Simulation summary

With DFT-r2SCAN, we obtain for a sheet of PdTe2 (under an in-plane biaxial strain of +2%) a minimum optical phonon frequency ω_min at the Γ point (imaginary modes negative) of 66.59 1/cm.
Calculations on In5Ga3Se5S3 (space group Pm) (+2% biaxial strain in the (001) plane) with r2SCAN+D3(BJ) yield a CBM effective mass of 0.14 mₑ.
With DFT (LDA), we obtain for Li6O2ClBr (space group P4/mmm) (+1% (001) biaxial strain) (remark: without LO-TO splitting) a highest Γ-point phonon frequency of 615 1/cm.
With PET-OMAD-S (machine-learned potential), we obtain for In3As2Sb (space group P3m1) a c44 of 18.63 GPa, a polycrystalline Poisson's ratio ν (Hill average) of 0.301, an empirically estimated Vickers hardness of 3.269 GPa, a longitudinal wave velocity of the polycrystalline aggregate of 3.680 km/s, a transverse wave speed cT in a polycrystalline solid of 1.962 km/s and a Debye temperature from elastic constants of 209.3 K.
With GLLB-SC, we obtain for WS3 (space group P-421m) a calculated bandgap energy of 1.34 eV.
Calculations on YInGaN3 (space group Imm2) (fixed YInAlN3 cell) with DFT-PBE yield a CBM effective mass of 0.11 mₑ.
Calculations on HfTi2C3 (space group C2/m) with DFT-PBE yield an average Ti-site bond length (6 nearest neighbors) of 2.207 Å.
With DFT-r2SCAN, we obtain for TlCuNiO2 (space group Pnma) a net spin moment of 0.40 Bohr magnetons per atom.
With optB88-vdW, we obtain for GaP (space group F-43m) (fixed GaAs cell) a calculated min. direct gap of 0.271 eV. When unstrained GaP (sphalerite, F-43m) is measured, the smallest direct gap is 2.9 eV.
Calculations on Ba2RuFeO6 (space group P-3m1) with PBE+U yield a maximum spin magnetic moment on a single atom of 4.240 μB.
With DFT-r2SCAN, we obtain for AgInSn2 (space group P-6m2) (-3% uniaxial strain along [11-20], other dimensions held) a mean nearest-neighbour distance of 2.883 Å, a min. In–1NN distance of 2.964 Å and a distance from In to its farthest first-shell neighbor of 3.327 Å.
With DFT-PBEsol, we obtain for InPtZn (space group Imma) (-1.2% uniaxial strain parallel to [001]) a distance from Pt to its farthest first-shell neighbor of 3.093 Å and a strain averaged over the two transverse directions of 0.603 %.